At the r²SCAN+rVV10 with HSE06 band edges level, an Ir atom occupying a Cd lattice site (Ir_Cd) in Mg₃CdTe₄ (space group P-43m) (ordered phase of the alloy) (remark: a charge may not be stable) shows a most positive stable charge of 2 e.